r2SCAN+rVV10 run on Bi2O2S (100) surface (Pnnm, #58), 7.6 Å film finished: surface energy σ = 0.7 J m⁻²
GGA-PBEsol run on MoNi5 (Cmmm, #65) finished: Debye temperature from elastic wave velocities = 495.4 K
r²SCAN run on orthorhombic BeSiN2, copper-on-silicon substitution (CuSi), 1 in 8 finished: lattice parameter a = 4.997 Å, lattice constant b = 5.763 Å, unit-cell edge length c = 4.696 Å, ⟨d⟩ from the doped site to its 4 NNs = 1.896 Å, change in cell volume per atom = 1.389 %
r²SCAN run on Au3In3Sn (R-3), (11-20) surface, 8.2 Å film finished: surface energy σ = 0.5 J m⁻²
BLYP run on Li2ZnHfS4 (P-42m, #111) finished: atomic volume = 23 Å³/atom
SevenNet-0 (machine-learned potential) run on Cr2WMoN4 (P-6m2), (11-20) surface, 7.0 Å film finished: surface energy σ = 1.3 J m⁻²
HISS run on ZrPdIn2 (Cmcm, #63) finished: theoretical electronic band gap = 0.0 eV
HSE run on BaLa2O4 (Fd-3m, #227), rubidium-on-barium substitution (RbBa), 1 in 4 (remark: doubtful) finished: total spin moment ms of the cell = 0.000 Bohr magnetons, largest single-site spin moment (m_max) = 0.001 Bohr magnetons
GGA-PBEsol run on KMnCl3 (I4/mcm, #140), neutral potassium-site vacancy (VK), 30-atom cell, from the pure elements finished: formation energy E_f = 4.0 eV
HSEsol run on InAl3AsSb3 (010) surface (Cm, #8), 8.7 Å film finished: theoretical minimum vertical band gap = 1.758 eV
r²SCAN run on Ta2CSi (P6_3/mmc, #194) finished: lattice parameter a = 3.225 Å, unit-cell edge length c = 12.22 Å
HSE run on K3OBr (P4/mbm), neutral K vacancy (10-fold site), 30-atom cell, from the pure elements (remark: doubtful: it includes the strain energy of another functional's geometry) finished: formation energy E_f = 2.1 eV